PBEsol run on Ga2V (P6222) finished: lowest optical phonon at the zone centre (negative if imaginary) = 33.81 cm⁻¹
PBEsol run on HfIn5Rh (P4/mmm) finished: lowest optical phonon at the zone centre (negative if imaginary) = 71.60 cm⁻¹
MACE-MPA-0 (machine-learned potential) run on Cu2Pd5 (C2/m) finished: lowest optical phonon at the zone centre (negative if imaginary) = 89.42 cm⁻¹
SevenNet-0 (machine-learned potential) run on Ba4Au4AsPBi2 (P-6m2) finished: lowest optical phonon at the zone centre (negative if imaginary) = 19.93 cm⁻¹